Calculated properties

* low-density a-InGaZnO4 model with ρ = 4.75 g·cm⁻³, In atom (neighbours O at 2.04, 2.09, 2.13, 2.19 and 2.22 Å; nearest metal Ga at 2.95 Å; 4.76 Å from the defect) at an O vacancy (charge +1; the missing O was bonded to 3 In; nearest metals In at 2.2 Å, In at 2.3 Å, In at 3.0 Å, Zn at 3.2 Å and In at 3.7 Å): LAK on r2SCAN geometries (remark: a learned potential made the glass; this form is never the stable one in HSE06) s-like net spin within the atom's PAW radius 0.006 electrons, on-site p spin magnetisation within the PAW radius 0.002 electrons, d spin density integrated over the atom's PAW sphere 0.000 electrons